Calculated properties

[harmonic transition-state theory on optB88-vdW//rev-vdW-DF2] loss of one H atom from adsorbed H₂O to the Mo(110) surface, leaving OH* and H*, at a CO precoverage of 12.5 per nm², simulation cell of 1.12 nm² in the surface plane (remark: the same calculation in rev-vdW-DF2 missed its lab check on clean surfaces' barriers): log10 of the forward rate constant in s⁻¹ (200 °C) = 7.6, log10 of the forward rate constant in s⁻¹ (300 °C) = 8.7, log10 of the forward rate constant in s⁻¹ (400 °C) = 9.4, log10 of the backward rate constant in s⁻¹ (300 °C, per site at unit coverages) = 0.2
[harmonic transition-state theory on rev-vdW-DF2] surface reaction MoO₂Cl₂* → MoO₂Cl* + Cl* on silicon-terminated tetragonal MoSi₂(112) precovered with 6.5 CH₃/nm², simulation cell of 1.24 nm² in the surface plane (remark: this method missed its lab check on clean surfaces' barriers; the surface itself rearranges; the layer rearranges into a higher form than its reference, and a lower one may exist; it may split as it lands; the layer has a lower arrangement that the search missed; may include a further rebuilding of the surface; may be too fast, as any rise to the separated fragments isn't counted): log10 of the forward rate constant in s⁻¹ (200 °C) = 10.4, log10 of the forward rate constant in s⁻¹ (300 °C) = 10.8, log10 of the forward rate constant in s⁻¹ (400 °C) = 11.1
[harmonic transition-state theory on RPBE//rev-vdW-DF2] decomposition of surface-bound CH₃CHCHC to surface-bound CH₂CHCHC and hydrogen adatom on Rh(100): log10 of the forward rate constant in s⁻¹ (200 °C) = 5.0, log10 of the forward rate constant in s⁻¹ (300 °C) = 6.3, log10 of the forward rate constant in s⁻¹ (400 °C) = 7.2, log10 of the backward rate constant in s⁻¹ (300 °C, per site at unit coverages) = 7.1
[harmonic transition-state theory on optB88-vdW//rev-vdW-DF2] Ru(dmbd)(CO)₃(ads) → Ru(CH₃C(CH₂)C(CH₂)CH₂)(CO)₃(ads) + H(ads) on Ru(101̄5) bearing 5.9 NH per square nanometre, 1.69 nm² cell, dmbd: 2,3-dimethylbutadiene (remark: the same calculation in rev-vdW-DF2 missed its lab check on clean surfaces' barriers; the layer rearranges into a higher form than its reference, and a lower one may exist; an adsorbed state may be short-lived; the barrier may be far too high, as the path may not begin at the reactant's lowest pose; the search may have missed a lower arrangement of the layer; may be too fast, as any rise to the separated fragments isn't counted; further bonds break past the saddle): log10 of the forward rate constant in s⁻¹ (200 °C) = 8.9, log10 of the forward rate constant in s⁻¹ (300 °C) = 9.6, log10 of the forward rate constant in s⁻¹ (400 °C) = 10.0
[harmonic transition-state theory on r2SCAN+rVV10//rev-vdW-DF2] the reaction Al(N(CH3)2)2(iPr-amd)* → Al(N(CH3)2)(iPr-amd)* + N(CH3)2* on Al-terminated Ni2Al3(10-11), iPr-amd: N,N'-diisopropylacetamidinate (remark: the same calculation in rev-vdW-DF2 missed its lab check on barriers): log10 of the forward rate constant in s⁻¹ (200 °C) = 8.2, log10 of the forward rate constant in s⁻¹ (300 °C) = 9.0, log10 of the forward rate constant in s⁻¹ (400 °C) = 9.7, log10 of the backward rate constant in s⁻¹ (300 °C, per site at unit coverages) = 2.7, log10 of the reaction probability per collision from the gas (300 °C) = 0.0
[harmonic transition-state theory on optB88-vdW//rev-vdW-DF2] reaction Al(C2H5)2(EtCp)* → Al(C2H5)2* + (EtCp)* on Al-terminated NiAl(100) (remark: the same calculation in rev-vdW-DF2 missed its lab check on barriers; an adsorbate's ring lies on the surface, and has nearly left its metal): log10 of the forward rate constant in s⁻¹ (200 °C) = 6.3, log10 of the forward rate constant in s⁻¹ (300 °C) = 7.6, log10 of the forward rate constant in s⁻¹ (400 °C) = 8.5
[harmonic transition-state theory on r2SCAN+rVV10//rev-vdW-DF2] reaction Cu(Me-amd)* + H* → Cu* + HMe-amd* on Al-terminated θ-CuAl2(001) precovered with 16.4 H per nm², 1.46 nm² cell, HMe-amd: N,N'-dimethylacetamidine, Me-amd: N,N'-dimethylacetamidinate (remark: the same calculation in rev-vdW-DF2 missed its lab check on clean surfaces' barriers; the surface itself rearranges; the layer rearranges into a higher form than its reference, and a lower one may exist; an adsorbed state may be short-lived; it may split as it lands; the barrier may be too high, as the path starts above the reactants' lowest state; the search may have missed a lower arrangement of the layer; may include a further rebuilding of the surface; a lower path, on which other bonds change too, may exist; the barrier may be too low, as DFT didn't follow the whole path; DFT didn't follow the whole path; may be too fast, as any rise to the separated fragments isn't counted): log10 of the forward rate constant in s⁻¹ (200 °C, per site at unit coverages) = -11.2, log10 of the forward rate constant in s⁻¹ (300 °C, per site at unit coverages) = -6.9, log10 of the forward rate constant in s⁻¹ (400 °C, per site at unit coverages) = -3.9
[harmonic transition-state theory on r2SCAN+rVV10//rev-vdW-DF2] CH₃NH₂* → CH₂NH₂* + H* on Al/Ru-terminated RuAl(110) (remark: the same calculation in rev-vdW-DF2 missed its lab check on barriers; the slab's lower magnetic state isn't used): log10 of the forward rate constant in s⁻¹ (200 °C) = 6.8, log10 of the forward rate constant in s⁻¹ (300 °C) = 7.7, log10 of the forward rate constant in s⁻¹ (400 °C) = 8.4, log10 of the backward rate constant in s⁻¹ (300 °C, per site at unit coverages) = 4.7, log10 of the reaction probability per collision from the gas (300 °C) = 0.0
[harmonic transition-state theory on r2SCAN+rVV10//rev-vdW-DF2] reaction Ir(CH2CHCHCH2)(Cp)* → Ir(Cp)* + CH2CHCHCH2* on Ir(111) precovered with 1.9 (Cp) per nm², simulation cell of 1.61 nm² in the surface plane (remark: the same calculation in rev-vdW-DF2 missed its lab check on clean surfaces' barriers; the layer has a lower arrangement that the search missed; DFT didn't follow the whole path; may be too fast, as any rise to the separated fragments isn't counted): log10 of the forward rate constant in s⁻¹ (200 °C) = 0.1, log10 of the forward rate constant in s⁻¹ (300 °C) = 2.5, log10 of the forward rate constant in s⁻¹ (400 °C) = 4.2, log10 of the reaction probability per collision from the gas (300 °C, if the layer doesn't block it) = -5.8
[harmonic transition-state theory on optB88-vdW//rev-vdW-DF2] reaction PtCl2(CO)2* → PtCl2(CO)* + CO* on Si-terminated PtSi(011) (axes b < a < c) precovered with 2.5 H per nm², simulation cell of 1.58 nm² in the surface plane (remark: the same calculation in rev-vdW-DF2 missed its lab check on clean surfaces' barriers; a pose with a barely broken bond is lower; an adsorbed state may be short-lived; it may split as it lands; a lower path, on which other bonds change too, may exist; may be too fast, as any rise to the separated fragments isn't counted): log10 of the forward rate constant in s⁻¹ (200 °C) = 9.8, log10 of the forward rate constant in s⁻¹ (300 °C) = 10.4, log10 of the forward rate constant in s⁻¹ (400 °C) = 10.9
[harmonic transition-state theory on r2SCAN+rVV10//rev-vdW-DF2] reaction CH₃Cl* → CH₃* + Cl* on Al-terminated D023-ZrAl₃(110) (remark: the same calculation in rev-vdW-DF2 missed its lab check on barriers): log10 of the forward rate constant in s⁻¹ (200 °C) = 10.4, log10 of the forward rate constant in s⁻¹ (300 °C) = 10.9, log10 of the forward rate constant in s⁻¹ (400 °C) = 11.3, log10 of the backward rate constant in s⁻¹ (300 °C, per site at unit coverages) = -7.8, log10 of the reaction probability per collision from the gas (300 °C) = -0.6
[harmonic transition-state theory on optB88-vdW//rev-vdW-DF2] Rh(CH₂CHCH₂)(CO)₂(ad) → Rh(CH₂CHCH)(CO)₂(ad) + H(ad) on Al/Rh-terminated RhAl(110) precovered with CH₃ at 5.9 × 10¹⁴ cm⁻², simulation cell of 1.01 nm² in the surface plane (remark: the same calculation in rev-vdW-DF2 missed its lab check on clean surfaces' barriers; the barrier may be too high, as the path starts above the reactants' lowest state; the layer rearranges into a higher form than its reference, and a lower one may exist; may be too fast, as any rise to the separated fragments isn't counted): log10 of the forward rate constant in s⁻¹ (200 °C) = -4.3, log10 of the forward rate constant in s⁻¹ (300 °C) = -1.2, log10 of the forward rate constant in s⁻¹ (400 °C) = 1.0, log10 of the reaction probability per collision from the gas (300 °C, if the layer doesn't block it) = -3.2
[harmonic transition-state theory on rev-vdW-DF2] reaction cyclo[C(CHCH)CHCHCHCH]* → CHCHCHCHCCHCH* on Ni/Si-terminated NiSi(010) (axes b < a < c) (remark: this method missed its lab check on barriers): log10 of the forward rate constant in s⁻¹ (200 °C) = 1.7, log10 of the forward rate constant in s⁻¹ (300 °C) = 3.7, log10 of the forward rate constant in s⁻¹ (400 °C) = 5.2, log10 of the backward rate constant in s⁻¹ (300 °C) = 4.2